Calculated properties

We ran LMBJ on VAlGaInAs4 (Pm, #6) and found that its maximum spin magnetic moment on a single atom is 1.730 μB.
When ordered Hf0.5Zr0.5V5 (C2/m, #12) ((001) in-plane biaxial strain of +1.6%, no out-of-plane cell relaxation) is calculated with r2SCAN (remark: without LO-TO splitting), the highest-frequency Γ mode without LO–TO splitting is 262 cm-1.